r2SCAN run on monoclinic Ta2PdS5 in C2/m, No. 12 finished: interband ε2 (3 eV) = 8.0, interband ε2 (5 eV) = 9.0
r2SCAN run on tetragonal Y2Rh5AgB2 in P4/mbm, No. 127 finished: interband ε2 (3 eV) = 12, interband ε2 (5 eV) = 10
r2SCAN run on La3Pd4Zn7 in C2/m finished: interband ε2 (0.5 eV) = 101, interband ε2 (0.75 eV) = 62, interband ε2 (1 eV) = 38, interband ε2 (1.25 eV) = 29, interband ε2 (1.5 eV) = 25, interband ε2 (2 eV) = 17
r2SCAN run on cubic CaScAgIn in F-43m, No. 216 finished: interband ε2 (3 eV) = 9.6, interband ε2 (5 eV) = 7.1
r2SCAN run on tetragonal MgRuGe in I4mm, No. 107 finished: interband ε2 (0.5 eV) = 0.00, interband ε2 (0.75 eV) = 0.16, interband ε2 (1 eV) = 3.1, interband ε2 (1.25 eV) = 11, interband ε2 (1.5 eV) = 23, interband ε2 (2 eV) = 18
r2SCAN run on La5Ir3In2 in I213 finished: interband ε2 (3 eV) = 17, interband ε2 (5 eV) = 10
r2SCAN run on hexagonal Ti4Ga3 in P6/mmm, No. 191 finished: interband ε2 (0.5 eV) = 52, interband ε2 (0.75 eV) = 74, interband ε2 (1 eV) = 42, interband ε2 (1.25 eV) = 31, interband ε2 (1.5 eV) = 25, interband ε2 (2 eV) = 20
r2SCAN run on orthorhombic LaNi6Cu6 in Immm, No. 71 finished: interband ε2 (3 eV) = 14, interband ε2 (5 eV) = 7.2
r2SCAN run on Ca2Mg3Au2Al in Cm finished: interband ε2 (3 eV) = 9.0, interband ε2 (5 eV) = 3.2
r2SCAN+rVV10 run on rhombohedral La8AsSe4S3 in R-3m, No. 166 finished: interband ε2 (3 eV) = 3.3, interband ε2 (5 eV) = 6.0
r2SCAN run on orthorhombic La3Si2 in Immm, No. 71 finished: interband ε2 (0.5 eV) = 56, interband ε2 (0.75 eV) = 32, interband ε2 (1 eV) = 28, interband ε2 (1.25 eV) = 24, interband ε2 (1.5 eV) = 25, interband ε2 (2 eV) = 17
r2SCAN run on VMnRu2 in P4/mmm finished: interband ε2 (0.5 eV) = 43, interband ε2 (0.75 eV) = 44, interband ε2 (1 eV) = 41, interband ε2 (1.25 eV) = 48, interband ε2 (1.5 eV) = 53, interband ε2 (2 eV) = 47